{"formula": "Al6AsP5", "sg": "Cm", "case": "sulfur-for-phosphorus substitution (site 2 of 3), 1 of 15 replaced", "xc": "DFT-PBEsol", "remark": "doubtful", "energy of substitution [eV]": 0.03}
{"formula": "Zr4VCN4", "sg": "I4mm", "case": "(110) slab, t_film = 6.8 Å", "xc": "DFT-HSE06", "DOS within ~0.2 eV of E_F [states/eV per atom]": 0.163, "spin polarization P close to the Fermi level [%]": -18.23, "largest local magnetic moment (spin contribution) [μ_B]": 1.498}
{"formula": "ScMnF5", "sg": "C2/c", "case": "indium-for-manganese substitution, 1 of 4 replaced", "xc": "DD-RSH-CAM", "calculated HOMO-LUMO gap [eV]": 4.008, "M_tot per cell [μ_B]": 16, "largest local magnetic moment (spin contribution) [μ_B]": 4.493}
{"formula": "Fe5Pt3", "sg": "Cmmm", "case": "gallium-for-platinum substitution (next to 8 Fe and 4 Pt), 1 of 12 replaced", "xc": "SevenNet-l3i5 (machine-learned potential)", "remark": "doubtful: it relaxed to a cell whose proportions differ from the given one's by over 8%", "energy of substitution [eV]": 0.25}
{"formula": "BaSbAs2", "sg": "C2/m", "case": "neutral barium monovacancy, 32-atom cell, μ_i = μ_i(pure element)", "xc": "DFT-r2SCAN", "E_f [eV]": 4.09}
{"formula": "CaSiN2", "sg": "Pna21", "case": "germanium-for-nitrogen substitution (site 2 of 2), 1 of 16 replaced", "xc": "BLYP", "M_tot per cell [μ_B]": 1, "largest local magnetic moment (spin contribution) [μ_B]": 0.295}
{"formula": "RaHfS3", "sg": "Pm", "case": "neutral Hf interstitial, 30-atom cell", "xc": "DFT-r2SCAN", "remark": "doubtful: the moment doesn't fit the electron count, so bands are partly filled on this k-mesh", "calculated largest spacing between adjacent energy levels near the Fermi level [eV]": 0.265, "calculated HOMO-LUMO gap [eV]": 0.000}
{"formula": "Cs4Sb2O5", "sg": "Cm", "case": "neutral cesium monovacancy (site 4 of 4), 44 atoms per supercell", "xc": "TM", "calculated largest spacing between adjacent energy levels near the Fermi level [eV]": 2.935, "calculated HOMO-LUMO gap [eV]": 0.000}
{"formula": "Pb2Sn3HgS6", "sg": "P1", "case": "neutral tin monovacancy (site 1 of 3), 36 atoms per supercell", "xc": "DFT-PBEsol", "mean radial displacement of the defect's first coordination shell (positive outward) [angstrom]": 0.134, "maximum host-atom displacement [angstrom]": 0.407}
{"formula": "LaAsS", "sg": "Pnma", "case": "(010) surface, 7.9 Å film", "xc": "HSEsol", "IP [eV]": 4.68}
{"formula": "RbNa2TaSe4", "sg": "I-42m", "case": "(100) slab, t_film = 15.1 Å", "xc": "DFT (LDA)", "remark": "doubtful: it includes the strain energy of another functional's geometry", "surface energy [J m-2]": 0.22}
{"formula": "RbAg2Cl3", "sg": "Immm", "xc": "DFT-PBEsol", "calculated E_gap [eV]": 1.29}
{"formula": "SrPtZn", "sg": "P4/nmm", "case": "(100) slab, t_film = 10.8 Å", "xc": "GAM", "DOS within ~0.2 eV of E_F [states/eV per atom]": 0.481}
{"formula": "Cd4ZnSe2Te3", "sg": "Imm2", "xc": "sX-LDA", "calculated E_gap [eV]": 1.08}
{"formula": "Sr2OPo", "sg": "P4/nmm", "case": "(100) surface, 9.6 Å film", "xc": "DFT-PBEsol", "IP [eV]": 3.65}
{"formula": "AgAlO2", "case": "(100)-cut slab, approximately 11 Å thick, with Cu on the outermost Ag sites", "xc": "HSE12+SOC", "calculated E_gap [eV]": 1.91}
{"formula": "Fe4Se3S3", "sg": "R32", "xc": "DFT (LDA)", "remark": "doubtful: it includes the strain energy of another functional's geometry", "alloy formation enthalpy from the R-3c parent compounds Fe2Se3 and Fe2S3 [meV atom⁻¹]": 14.75}
{"formula": "BiSb3Te6", "sg": "Pm", "case": "sheet, 2 layers", "xc": "rev-vdW-DF2", "effective mass of electrons [m0]": 0.08}
{"formula": "Y3CuSiSe7", "sg": "P63", "case": "antimony-for-selenium substitution (site 2 of 3), 1 of 14 replaced", "xc": "DFT-r2SCAN", "lattice parameter a [angstrom]": 10.39, "c [angstrom]": 6.037, "mean nearest-neighbor distance d_NN of the dopant site [angstrom]": 2.501, "lattice volume change on a per-atom basis [%]": 1.545}
{"formula": "Y4C2Te", "sg": "P21/m", "case": "P substituting for Te, 1 in 4", "xc": "DFT (LDA)", "DOS within ~0.4 eV of E_F [states/eV per atom]": 0.516}
{"formula": "CaCuBi", "sg": "F-43m", "xc": "PET-MAD-S 1.6 (machine-learned potential)", "atomic volume [Å³ per atom]": 24.6}
{"formula": "CuPtSb", "sg": "F-43m", "case": "neutral platinum monovacancy, 24 atoms per supercell", "xc": "HISS", "DOS within ~0.4 eV of E_F [states/eV per atom]": 0.383}
{"formula": "tetragonal Pt2Si", "case": "rhenium-for-silicon substitution, 1 of 8 replaced", "xc": "DFT-HSE06", "DOS within ~0.4 eV of E_F [states/eV per atom]": 0.242, "spin polarization P close to the Fermi level [%]": 5.45, "M_tot per cell [μ_B]": 2.16, "largest local magnetic moment (spin contribution) [μ_B]": 1.634}
{"formula": "Na2MnTeO6", "sg": "R3", "case": "Se substituting for O (3-fold site), 1 in 24", "xc": "DFT-r2SCAN", "energy of substitution [eV]": 3.50}
{"formula": "half-Heusler MgPdSb", "sg": "F-43m", "case": "(110) surface, 19.9 Å film", "xc": "r2SCAN+SOC", "remark": "doubtful: it includes the strain energy of another functional's geometry", "surface energy [J m-2]": 0.95}
{"formula": "MnPt3", "sg": "P63/mmc", "case": "(0001) slab, t_film = 4.5 Å", "xc": "HSEsol", "calculated E_gap [eV]": 0.00}
{"formula": "Mg2Ge3O8", "sg": "P63mc", "case": "Cu substituting for Mg (4-fold site), 1 in 4", "xc": "DFT-r2SCAN", "calculated largest spacing between adjacent energy levels near the Fermi level [eV]": 2.224, "calculated HOMO-LUMO gap [eV]": 0.000}
{"formula": "V2AlN", "sg": "P63/mmc", "case": "neutral aluminum-on-vanadium antisite defect, 32-atom cell, μ_i = μ_i(pure element)", "xc": "MS-B86bl", "remark": "doubtful: it includes the strain energy of another functional's geometry", "E_f [eV]": 1.17}
{"formula": "4Hb-TaSe2", "case": "tin-for-selenium substitution (site 2 of 2), 1 of 24 replaced", "xc": "r2SCAN+D3(BJ)", "DOS within ~0.4 eV of E_F [states/eV per atom]": 0.510}
{"formula": "Al4P3As", "sg": "Amm2", "xc": "vdW-DF-C09", "calculated largest spacing between adjacent energy levels near the Fermi level [eV]": 1.260, "calculated HOMO-LUMO gap [eV]": 1.260}
{"formula": "AgIn6Bi", "sg": "P4/mmm", "xc": "DFT-PBEsol", "atomic volume [Å³ per atom]": 25.0}
{"formula": "Ca2Cu3O5", "sg": "Cmmm", "case": "Y substituting for Ca, 1 in 8", "xc": "DFT-HSE06", "energy of substitution [eV]": -2.42}